We ran GGA-PBEsol on orthorhombic lead lutetium oxide PbLu2O4 (space group Cmcm) and found that its mean atomic volume is 14.3 A^3/atom.
When orthorhombic intermetallic La4PtIn3 (space group Pmm2) is calculated with GGA-PBEsol, the electronic density of states near the Fermi level (within about 0.2 eV) is 1.010 states/eV per atom.
When tetragonal magnesium silver tin selenide MgAg2SnSe4 (space group I-42m) is calculated with r2SCAN meta-GGA, the mean atomic volume is 27.4 A^3/atom.
We ran r2SCAN meta-GGA on cubic Al4PN3 (space group P-43m) and found that its mean atomic volume is 12.6 A^3/atom.
When cubic intermetallic MnCu4In (space group F-43m) (+3% [110] uniaxial strain) is calculated with HSE06 hybrid DFT (remark: without LO-TO splitting), the highest Γ-point phonon frequency is 296 1/cm.
We ran rev-vdW-DF2 on tetragonal intermetallic Ti2RuZn (space group P4/mmm) (-1% [001] uniaxial strain) and found that its electronic density of states near the Fermi level (within about 0.2 eV) is 0.456 states/eV per atom, its average Fermi velocity is 3.259 10⁵ m/s, its total energy per atom referenced to zero strain is 0.555 meV atom⁻¹ and its axial stress under uniaxial loading (tensile positive) is -1.176 GPa.
We ran r2SCAN meta-GGA on tetragonal intermetallic TiCoPtGa (space group I-4m2) (under 4 GPa) and found that its relative volume change is -1.827 %.
When rhombohedral In3Ga2AsSb4 (space group R3m) (-0.75% [0001] uniaxial strain) is calculated with r2SCAN meta-GGA (remark: without LO-TO splitting), the highest Γ-point phonon frequency is 243 1/cm.
We ran r2SCAN meta-GGA on CsCdAs (space group C2/m) (remark: without LO-TO splitting) and found that its highest Γ-point phonon frequency is 207 1/cm.
We ran r2SCAN meta-GGA on triclinic calcium pyrotantalate (space group P-1) and found that its lowest q = 0 optical phonon frequency ν_opt (minus sign if imaginary) is 64.21 1/cm, its orientationally averaged electronic relative permittivity εr,∞ is 3.319 and its orientationally averaged refractive index in the long-wavelength limit is 1.822.
We ran HSE06 hybrid DFT on tetragonal NaBSiS4 (space group I-4) and found that its theoretical smallest valence-to-conduction band gap at the same k-point is 4.598 eV.
When tetragonal RbCsMgBrCl3 (space group I4mm) is calculated with GGA-PBEsol, the ε(0) is 7.0.
When monoclinic InGaAs2O8 (space group C2) is calculated with r2SCAN+D3(BJ)-ATM, the effective mass of electrons is 0.44 m0.
We ran GGA-PBEsol on orthorhombic lutetium cobalt carbide LuCoC2 (space group Amm2) (remark: doubtful: the differences between the cells may be largely numerical noise or rounding; without LO-TO splitting) and found that its highest Γ-point phonon frequency is 1326 1/cm.
We ran HSE06 hybrid DFT on trigonal tin silicide SnSi7 (space group P3m1) (-2.4% [1-100] uniaxial strain) and found that its theoretical Eg is 0.00 eV.
We ran LDA (VWN) on tetragonal intermetallic Ti5WGa2 (space group I4/mmm) (remark: doubtful: the average over energy may be far from the value at the Fermi level itself, and can even change the other way) and found that its electronic density of states near the Fermi level (within about 0.2 eV) is 1.221 states/eV per atom.